{"compound": "SrCa3Mg", "space_group": "Pm-3m", "system": "Sc substituting for Sr, 1 in 6", "method": "r2SCAN", "remark": "doubtful: it includes the strain energy of another functional's geometry", "energy of substitution [eV]": 0.58}
{"compound": "Sn4AgAu", "space_group": "C2/m", "system": "gallium-for-tin substitution (Ga_Sn), substituted fraction x = 1/16", "method": "r2SCAN+rVV10", "energy of substitution [eV]": -0.03}
{"compound": "AlGa2Ti4Ge5", "space_group": "C2", "system": "niobium-for-titanium substitution (Nb_Ti) (12-fold site), substituted fraction x = 1/16", "method": "SevenNet-l3i5 (machine-learned potential)", "energy of substitution [eV]": 0.34}
{"compound": "Y2ZnO4", "space_group": "C2/m", "system": "Hf substituting for Y (site 2 of 2), 1 in 8", "method": "WC", "remark": "doubtful: it includes the strain energy of another functional's geometry", "energy of substitution [eV]": 0.84}
{"compound": "TaPd", "space_group": "P4/nmm", "system": "Li substituting for Pd, 1 in 16", "method": "r2SCAN", "energy of substitution [eV]": 1.42}
{"compound": "InGa5Al2N8", "space_group": "P-4m2", "system": "S substituting for N (next to 1 Al and 3 Ga), 1 in 16", "method": "r2SCAN+D4", "remark": "doubtful", "energy of substitution [eV]": 2.07}
{"compound": "LaIr3Pt2", "space_group": "P6/mmm", "system": "K substituting for La, 1 in 6", "method": "r2SCAN+rVV10+SOC", "remark": "doubtful", "energy of substitution [eV]": 4.73}
{"compound": "BaYSe2F", "space_group": "P4/mmm", "system": "Sr substituting for Y, 1 in 8", "method": "r2SCAN+D3(BJ)+SOC", "remark": "doubtful: it includes the strain energy of another functional's geometry", "energy of substitution [eV]": 2.54}
{"compound": "SnRhMg2", "space_group": "P63/mmc", "system": "nickel-for-rhodium substitution (Ni_Rh), substituted fraction x = 1/8", "method": "HSE06", "energy of substitution [eV]": 1.02}
{"compound": "Li2KSbSe4", "space_group": "I-42m", "system": "bismuth-for-selenium substitution (Bi_Se), substituted fraction x = 1/16", "method": "r2SCAN", "energy of substitution [eV]": 1.94}
{"compound": "Ni3PdTiZrHfAs4", "space_group": "P1", "system": "silicon-for-arsenic substitution (Si_As) (5-fold site), substituted fraction x = 1/12", "method": "r2SCAN", "energy of substitution [eV]": 0.57}
{"compound": "In3AgIr2Y3", "space_group": "P31m", "system": "zinc-for-iridium substitution (Zn_Ir), substituted fraction x = 1/6", "method": "PBEsol", "energy of substitution [eV]": 0.25}